DFT results

formula & space group & case & method & remark & result \\
\hline
γ-germanium(II) selenide & P6$_3$mc & Sn$_{\mathrm{Ge}}$ center (site 1 of 2), 1 in every 16 substituted & MACE-MPA-0 (machine-learned potential) & doubtful: it includes the strain energy of another functional's geometry & ΔE$_{sub}$ -0.12 eV \\
CaMg$_2$La & Fm-3m & - & DFT-HSE06 & - & mean density of states in a window of roughly ±0.4 eV centred on E$_F$ 0.691 states/eV per atom \\
Zr$_6$NO & R-3 & As$_{\mathrm{N}}$ center, 1 in every 4 substituted & DFT-PBEsol & - & ΔE$_{sub}$ 3.22 eV \\
TlCdInBr$_6$ & - & slab model of the (11-20) surface, ~10 Å thick, outermost Br replaced by I & DFT (LDA) & - & electron affinity χ 4.25 eV \\
CaPd$_2$Zn$_2$ & I4/mmm & B$_{\mathrm{i}}^{0}$ center, simulation box of 30 atoms & DFT-r2SCAN & - & largest atomic shift in the host crystal 0.385 Å \\
YNi$_4$GaAl$_2$ & R-3m & - & MACE-MPA-0 (machine-learned potential) & - & formation energy per atom -0.52 eV per atom \\
CoAg$_2$Cu$_3$ & P-3m1 & (11-20) slab, 8.0 Å thick & DFT (LDA) & doubtful & work function Φ 4.71 eV \\
CsAuTe2Se & C2/c & (110) surface, 11.6 Å film & DFT (LDA) & doubtful: it includes the strain energy of another functional's geometry & specific surface energy 0.25 J m-2 \\
Ba$_2$MgF$_6$ & P-3m1 & (10-10) slab, 14.9 Å thick & DFT-HSE06 & - & VBM depth below vacuum 7.25 eV \\
TiAu$_2$ & I4/mmm & Sn$_{\mathrm{Ti}}$ center, Sn doping level: 20% & DFT-r2SCAN & - & lattice constant a 3.484 Å; c-axis length 8.600 Å; mean distance between the dopant and its 10 nearest neighbours 2.915 Å; relative change in volume per atom 3.145 % \\
TaNbN$_2$ & P-62m & (10-10) slab, 14.6 Å thick & DFT-PBEsol & - & mean density of states in a window of roughly ±0.2 eV centred on E$_F$ 0.333 states/eV per atom \\
La$_2$Pd$_3$NiGa$_2$ & P3m1 & Pd$_{\mathrm{i}}^{0}$ center, 32-atom cell, μ$_i$ = μ$_i$(pure element) & r2SCAN+rVV10 & doubtful: a label or description may not fit the structure that was computed & defect formation enthalpy ΔH$_f$ -0.41 eV \\